First-principles data

crystal  space group  system  theory  remark  result
VMo2HfO8  P-4m2  -  DFT (r2SCAN)  -  density of states within about 0.4 eV of the Fermi level 0.431 states/eV per atom; spin polarisation near the Fermi level 28.40 %; largest spin moment on one atom 1.685 μB
NaSr2SiCl  P4mm  -  DFT (PBEsol)  -  formation energy -0.73 eV per atom
Co2Mo  Fd-3m  -  PET-OMat-S (machine-learned potential)  -  volume 12.0 Å³ per atom
InAlSb2  P-4m2  -2.25% biaxial strain in the (001) plane  MACE-MPA-0 (machine-learned potential)  -  volume 32.2 Å³ per atom
Y3TaO7  Cmcm  +2% biaxial strain in the (001) plane  DFT (PBE)  -  lattice constant a 7.603 Å; lattice constant b 10.76 Å; lattice constant c 7.413 Å; density 6.130 g/cm³; mean distance to the nearest neighbour 2.118 Å; shortest distance from Y to its first shell of neighbours 2.226 Å
CoPtPdAg  Pmmm  -  DFT (r2SCAN)  -  density of states within about 0.2 eV of the Fermi level 0.698 states/eV per atom; mean Fermi velocity 4.656 10⁵ m/s; spin polarisation near the Fermi level -54.60 %; largest spin moment on one atom 2.298 μB
AgBSe2  Cm  at 5 GPa  DFT (r2SCAN)  -  density of states within about 0.2 eV of the Fermi level 0.339 states/eV per atom; mean Fermi velocity 3.969 10⁵ m/s
Ti3Lu4O12  R-3  -  DFT (r2SCAN)  -  lattice constant a 5.381 Å; lattice constant c 25.31 Å; density 8.128 g/cm³; mean distance to the nearest neighbour 1.994 Å; shortest distance from Ti to its first shell of neighbours 1.925 Å; longest distance from Ti to its first shell of neighbours 2.015 Å
PbMnI4  R-3m  +1% biaxial strain in the (0001) plane  PBE+D3(BJ)  -  strain normal to the (0001) plane -0.721 %
Mo2VLa  P2/m  -  PET-OMat-S (machine-learned potential)  without LO-TO splitting  highest zone-center phonon frequency 237 cm⁻¹
ordered Sn0.25Ge0.25Si0.5O2  Pmmm  -  rigid-ion Morse (force field)  -  bulk modulus 278 GPa
ordered GaTe0.5Se0.5  P-3m1  -  MACE-MPA-0+D3(BJ) (machine-learned potential)  -  volume 27.0 Å³ per atom
CuAu-ordered GaP0.5As0.5  -  biaxially strained by +1% in the (001) plane  PET-OMAD-S (machine-learned potential)  -  energy relative to the unstrained cell 1.439 meV/atom; mean in-plane stress, positive in tension 1.069 GPa
MoMgPb2O6  I4/m  biaxially strained by -3% in the (001) plane  PET-OMat-S (machine-learned potential)  -  energy relative to the unstrained cell 13.31 meV/atom; mean in-plane stress, positive in tension -5.646 GPa
ZrBi2PbO6  R32  at 6 GPa  DFT (r2SCAN)  -  mean electron effective mass 2.54 electron masses
Ru4Ge3C  R3  -  DFT (PBE)  doubtful: the gap is so narrow that the bands may be crossed or inverted  calculated band gap 0.06 eV
ordered MgS0.5Te0.5  P3m1  biaxially strained by +1% in the (11-20) plane  DFT (PBEsol)  -  lowest optical phonon at the zone centre (negative if imaginary) 59.59 cm⁻¹
ordered Ta0.5Nb0.5Co3  P4/mmm  -  LAK  -  calculated band gap 0.00 eV
Al2NP  P3m1  +2.4% biaxial strain in the (0001) plane  DFT (PBEsol)  -  lowest optical phonon at the zone centre (negative if imaginary) 146.2 cm⁻¹
WMgSr2O6  I4/m  uniaxial strain ∥ [001]: +1.6%, transverse dimensions constant  DFT (PBE)  doubtful  hole mass (harmonic mean over directions) 2.016 m_e
FeScGe  P-62m  biaxially strained by +0.5% in the (10-10) plane  DFT-LDA  -  net magnetic moment 0.53 μB per atom
HgCs2Se  P4/mmm  P4/mmm-ordered, unlike-pair fraction 67%  DFT (PBEsol)  -  density 6.034 g/cm³; mean distance to the nearest neighbour 3.680 Å
Ni4PtFe3  P4/mmm  ε_[001] = +1%, uniaxial  EAM (force field)  -  volume 11.3 Å³ per atom
ordered Cd0.25Zn0.75S0.75Se0.25  Pm  biaxially strained by +1% in the (001) plane  DFT (PBEsol)  -  lattice constant a 6.501 Å; lattice constant b 3.942 Å; lattice constant c 6.729 Å; density 4.658 g/cm³; mean distance to the nearest neighbour 2.364 Å; shortest distance from Zn to its first shell of neighbours 2.307 Å
InMo6S8  R-3  biaxially strained by -0.75% in the (0001) plane  GFN1-xTB (tight binding)  -  volume 17.8 Å³ per atom
Zr2LaKO6  Pmm2  at 4 GPa  DFT (PBEsol)  -  volume 13.6 Å³ per atom
Sc2FeIr5B2  P4/mbm  -  DFT (PBE)  -  formation energy -0.71 eV per atom
AlCuCo  P3m1  -  PET-OMat-S (machine-learned potential)  -  bulk modulus 132 GPa
VLaRbO4  P4/nmm  -  PBE+U  -  formation energy -2.92 eV per atom
SbCoNi2O6  R3  -  DFT (r2SCAN)  -  calculated gap between filled and empty bands at the mesh's k-points, which can be wider than the band gap (0 if under 0.1 eV) 1.09 eV
Ga4NPAs2  P-42m  -  WC  doubtful: it includes the strain energy of another functional's geometry  formation energy -0.20 eV per atom
ordered BiSbSe1.5Te1.5  R3m  ε_[11-20] = +2%, uniaxial  PBE+D3(BJ)  -  energy relative to the unstrained cell 2.064 meV/atom; uniaxial stress, positive in tension 1.105 GPa